Simulation summary

4H-SiC (P63mc), S on C's site next to a vacancy of C | hybrid DFT (HSE06) (remark: S_C–v_C(+4) may not be converged) | pair binding energy (positive = bound) for Fermi energy at the valence band edge: -1.34 eV
monoclinic HfO2, pair made of yttrium at the hafnium position and scandium at the hafnium position | PBE0 (remark: the host may rearrange around Sc_Hf–Y_Hf(+2); the host may rearrange around Sc_Hf(+1); the host may rearrange around Y_Hf(+1)) | pair binding energy (positive = bound) for (Sc_Hf–Y_Hf)[2+] from Sc_Hf[+] + Y_Hf[+]: 1.17 eV
ZrHfO4 (Pc, no. 7), pair made of interstitial hydrogen and tungsten at the hafnium position, ordered alloy phase | PBE0 | pair binding energy (positive = bound) for (W_Hf–H_i)[3+] from W_Hf[2+] + H_i[+]: -0.23 eV | pair binding energy (positive = bound) for (W_Hf–H_i)[2+] from W_Hf[+] + H_i[+]: -0.08 eV | pair binding energy (positive = bound) for (W_Hf–H_i)[+] from W_Hf[0] + H_i[+]: 0.15 eV | pair binding energy (positive = bound) for (W_Hf–H_i)[0] from W_Hf[+] + H_i[-]: 0.93 eV | pair binding energy (positive = bound) for (W_Hf–H_i)[-] from W_Hf[0] + H_i[-]: 0.23 eV | pair binding energy (positive = bound) for (W_Hf–H_i)[2-] from W_Hf[-] + H_i[-]: 0.35 eV
diamond cubic Si (Fd-3m), B on Si's site next to interstitial Fe | DFT (r2SCAN) | pair binding energy (positive = bound) for (B_Si–Fe_i)[0] from B_Si[-] + Fe_i[+]: 0.70 eV
ZnGaInO4 (P2/m, no. 10), pair made of silicon at the gallium position and nitrogen at the oxygen position, ordered alloy phase | DFT (r2SCAN) | pair binding energy (positive = bound) for (N_O–Si_Ga)[+] from N_O[0] + Si_Ga[+]: 0.02 eV | pair binding energy (positive = bound) for (N_O–Si_Ga)[0] from N_O[-] + Si_Ga[+]: 0.64 eV
monoclinic ZrO2 (P21/c), Hf on Zr's site next to La on Zr's site | hybrid DFT (HSE06) (remark: the host may rearrange around Hf_Zr–La_Zr(+1); the host may rearrange around La_Zr(+1)) | pair binding energy (positive = bound) for (Hf_Zr–La_Zr)[+] from Hf_Zr[0] + La_Zr[+]: 0.02 eV
α-Al2O3, pair made of hafnium at the aluminum position and carbon at the aluminum position | PBE0 (remark: C_Al–Hf_Al(-3) has rearranged away from the named sites; the host may rearrange around C_Al–Hf_Al(-3); the host may rearrange around C_Al(-3)) | pair binding energy (positive = bound) for (C_Al–Hf_Al)[3-] from C_Al[3-] + Hf_Al[0]: 3.01 eV
2H-MoS2, sulfur–molybdenum divacancy | hybrid DFT (HSE06) (remark: a lower state of v_Mo–v_S(-1) may be missing) | pair binding energy (positive = bound) for (V_Mo–V_S)[-] from V_Mo[-] + V_S[0]: 2.24 eV
cubic GaAs, pair made of interstitial hydrogen and magnesium at the gallium position | hybrid DFT (HSE06) | pair binding energy (positive = bound) for Fermi energy at the valence band edge: 0.62 eV | pair binding energy (positive = bound) for Fermi energy at mid-gap: 0.62 eV | pair binding energy (positive = bound) for Fermi energy at the conduction band edge: -0.15 eV | pair binding energy (positive = bound) for neutral pair from neutral constituents: 1.97 eV
β-Ga2O3 (C2/m), Ca on Ga's site next to Mg on Ga's site | DFT (r2SCAN) | pair binding energy (positive = bound) for (Ca_Ga–Mg_Ga)[0] from Ca_Ga[0] + Mg_Ga[0]: -0.11 eV | pair binding energy (positive = bound) for (Ca_Ga–Mg_Ga)[-] from Ca_Ga[-] + Mg_Ga[0]: -0.09 eV | pair binding energy (positive = bound) for (Ca_Ga–Mg_Ga)[2-] from Ca_Ga[-] + Mg_Ga[-]: -0.45 eV
bixbyite In2O3 (Ia-3, no. 206), pair made of fluorine at the oxygen position and fluorine at the oxygen position | hybrid DFT (HSE06) | pair binding energy (positive = bound) for Fermi level at the host's own trapped hole's level: -0.34 eV | pair binding energy (positive = bound) for Fermi energy at mid-gap: -0.34 eV | pair binding energy (positive = bound) for Fermi energy at the conduction band edge: -0.34 eV | pair binding energy (positive = bound) for neutral pair from neutral constituents: -0.34 eV
zinc-blende CdTe, pair made of interstitial hydrogen and a tellurium vacancy | hybrid DFT (HSE06) | pair binding energy (positive = bound) for Fermi energy at the valence band edge: -0.55 eV | pair binding energy (positive = bound) for Fermi energy at mid-gap: 0.82 eV | pair binding energy (positive = bound) for Fermi energy at the conduction band edge: 1.30 eV | pair binding energy (positive = bound) for neutral pair from neutral constituents: 1.57 eV
alpha-quartz SiO2, pair made of zirconium at the silicon position and sulfur at the oxygen position | PBE0 (remark: the host may rearrange around S_O–Zr_Si(+2); S_O(+2) may not be converged; the host may rearrange around S_O(+2)) | pair binding energy (positive = bound) for (S_O–Zr_Si)[2+] from S_O[2+] + Zr_Si[0]: 2.22 eV
w-AlN, pair made of titanium at the aluminum position and gallium at the aluminum position | DFT (r2SCAN) | pair binding energy (positive = bound) for (Ga_Al–Ti_Al)[+] from Ga_Al[0] + Ti_Al[+]: 0.02 eV | pair binding energy (positive = bound) for (Ga_Al–Ti_Al)[0] from Ga_Al[0] + Ti_Al[0]: 0.00 eV | pair binding energy (positive = bound) for (Ga_Al–Ti_Al)[-] from Ga_Al[0] + Ti_Al[-]: -0.03 eV
sinoite (Si2N2O), oxygen divacancy | PBE0 (remark: v_O–v_O(+4) may not be converged) | pair binding energy (positive = bound) for (V_O–V_O)[4+] from V_O[2+] + V_O[2+]: -1.83 eV
hexagonal BN, pair made of boron on the nitrogen site and aluminum at the boron position | hybrid DFT (HSE06) | pair binding energy (positive = bound) for (Al_B–B_N)[0] from Al_B[0] + B_N[0]: 0.71 eV | pair binding energy (positive = bound) for (Al_B–B_N)[-] from Al_B[0] + B_N[-]: 0.62 eV | pair binding energy (positive = bound) for (Al_B–B_N)[2-] from Al_B[0] + B_N[2-]: 0.54 eV
β-Si3N4, pair made of magnesium at the silicon position and carbon at the silicon position | DFT (r2SCAN) | pair binding energy (positive = bound) for (C_Si–Mg_Si)[0] from C_Si[0] + Mg_Si[0]: 2.11 eV | pair binding energy (positive = bound) for (C_Si–Mg_Si)[-] from C_Si[0] + Mg_Si[-]: 1.26 eV | pair binding energy (positive = bound) for (C_Si–Mg_Si)[2-] from C_Si[0] + Mg_Si[2-]: 0.51 eV
hexagonal La2O3, pair made of nitrogen at the oxygen position and germanium at the lanthanum position | DFT (r2SCAN) (remark: Ge_La–N_O(+8) may not be converged; the host may rearrange around N_O(+7); N_O(+7) may not be converged) | pair binding energy (positive = bound) for (Ge_La–N_O)[8+] from Ge_La[+] + N_O[7+]: 0.72 eV
periclase (MgO), pair made of a magnesium vacancy and sodium at the magnesium position | hybrid DFT (HSE06) | pair binding energy (positive = bound) for (Na_Mg–V_Mg)[+] from Na_Mg[0] + V_Mg[+]: 0.77 eV | pair binding energy (positive = bound) for (Na_Mg–V_Mg)[0] from Na_Mg[-] + V_Mg[+]: 0.74 eV | pair binding energy (positive = bound) for (Na_Mg–V_Mg)[-] from Na_Mg[-] + V_Mg[0]: 0.42 eV | pair binding energy (positive = bound) for (Na_Mg–V_Mg)[2-] from Na_Mg[-] + V_Mg[-]: -0.18 eV | pair binding energy (positive = bound) for (Na_Mg–V_Mg)[3-] from Na_Mg[-] + V_Mg[2-]: -0.88 eV
diamond-cubic Ge, pair made of a substitutional silicon dopant and a substitutional phosphorus dopant | DFT (r2SCAN) | pair binding energy (positive = bound) for (P_Ge–Si_Ge)[+] from P_Ge[+] + Si_Ge[0]: 0.01 eV
hexagonal GeO2, pair made of a germanium vacancy and fluorine at the oxygen position | PBE0 (remark: F_O–v_Ge(-3) may not be converged; F_O–v_Ge can rearrange into a lower defect; v_Ge can rearrange into a lower defect) | pair binding energy (positive = bound) for (F_O–V_Ge)[3-] from F_O[-] + V_Ge[2-]: 3.81 eV